According to r2SCAN+D3(BJ), a (001) slab of RhAsS [P2₁3] (d_slab = 11.5 Å) has an electron affinity of 4.75 eV.
At the DFT-r2SCAN level, a substitutional Hg impurity at the Ag site (Hg_Ag) in Ca₂AgIn [Fm3̄m] (substitution level 1/8) shows a substitution energy of -0.68 eV.
At the HISS+SOC level, a (110) slab of Zr₂Pt₂AlBi [I4̄2d] (d_slab = 11.2 Å) shows an electron affinity of 3.92 eV.
According to DFT-HSE06, the (110) surface of HC2N3 [Cmc21] (3.9 Å film) has an ionization potential of 7.19 eV.
According to DFT-r2SCAN, a neutral P-on-Sb antisite (next to 4 In) in In3AlP2Sb2 [Amm2] (32-atom cell, from the pure elements) has a formation energy of -0.62 eV.
At the r2SCAN+rVV10 level, Sb substituting for V in Y2VO5 [C2/c] (1 in 4) shows a substitution energy of 3.75 eV.
At the PBEsol+D3 level, Ca4H3F5 [P-43m] shows a formation energy of -2.87 eV per atom.
According to BEEF-vdW, Ti5Se4 [I4/m] (remark: doubtful: it includes the strain energy of another functional's geometry) has a formation energy of -1.01 eV per atom.
According to r2SCAN+rVV10, a substitutional Bi impurity at the Se site (Bi_Se) in AgSe₂NbO₇ [Cmcm] (substitution level 1/8) has a net spin moment of the cell of 1 μB and a largest spin moment on one atom of 0.244 μB.
According to HLE17, Cu substituting for Zn in ScAg2ZnF7 [Imm2] (1 in 4) has a net spin moment of the cell of 1 μB and a largest spin moment on one atom of 0.727 μB.
At the DFT-PBEsol level, a neutral Cu-on-Ni antisite (6-fold site) in CuCo3Ni2S8 [R3m] (28-atom cell, from the pure elements) shows a formation energy of 1.24 eV.
At the DFT-PBEsol level, a substitutional Ga impurity at the Ti site (Ga_Ti) in Ba₃HfTi₂O₉ [P3̄m1] (substitution level 1/6) (remark: doubtful) shows a net spin moment of the cell of 0.988 μB.
According to vdW-DF2, a (112̄0) slab of MgCuP [P6₃mc] (d_slab = 5.9 Å) (remark: doubtful: the cells may differ in a second way, such as a distortion that only some of them made, so their differences needn't come from the stated change) has an electron affinity of 3.83 eV.
According to rev-vdW-DF2, TaAu₄ [I4/mmm] has a volume of 17.5 Å³ per atom.
At the DFT (LDA) level, a (112̄0) slab of NiCu₄Al₂ [R3m] (d_slab = 6.6 Å) (remark: doubtful: it includes the strain energy of another functional's geometry) shows a surface energy of 2.00 J/m².
At the DFT-r2SCAN level, TaNb₃N₄ [Imm2] shows a density of states within about 0.4 eV of the Fermi level of 0.109 states/eV per atom.
At the DFT-r2SCAN level, the (110) surface of Zr2Ni2GaSb [I-42d] (8.4 Å film) shows a work function of 3.89 eV.
According to DFT (LDA), a two-dimensional crystal of Pt₃Se₄Te₂ (remark: doubtful) has an electron affinity of 4.24 eV.
According to DFT-HSE06, a neutral Co vacancy (next to 6 Co, 2 Mo, 1 Ni and 3 Ta) in Ta2MoCo8Ni [P3m1] (36-atom cell) (remark: doubtful: the cells may be in different spin or electronic states, so their differences needn't come from the stated change) has a density of states within about 0.4 eV of the Fermi level of 0.447 states/eV per atom, a spin polarisation near the Fermi level of 3.72 % and a net spin moment of the cell of 38.16 μB.
According to DFT-HSE06, a (112̄0)-oriented film of In₂Ga₂P₃As (thickness ≈ 10 Å, indices referred to the ordered cell, N substituted for the outermost As) has an electron affinity of 3.64 eV.
In the lab, undoped ZnS (cubic, F-43m) shows a band gap of 3.68 eV (298 K). At the DFT-r2SCAN level, a substitutional N impurity at the S site (N_S) in zincblende ZnS (substitution level 1/16) shows a calculated widest gap near the Fermi level of 2.581 eV and a calculated gap between filled and empty levels of 0.000 eV.
At the DFT-HSE06 level, a (100) slab of Ba₈Au₂P [C2/m] (d_slab = 6.6 Å) (remark: doubtful: it includes the strain energy of another functional's geometry) shows a surface energy of 0.32 J/m².
At the DFT-r2SCAN level, a (110) slab of LaPt₃Al₂ [Cmcm] (d_slab = 19.0 Å) shows a density of states within about 0.2 eV of the Fermi level of 0.462 states/eV per atom.
At the BEEF-vdW level, a neutral U vacancy in U2N2Te [P-3m1] (30-atom cell) shows a density of states within about 0.4 eV of the Fermi level of 1.441 states/eV per atom, a spin polarisation near the Fermi level of 88.13 %, a net spin moment of the cell of 17.97 μB and a largest spin moment on one atom of 1.867 μB.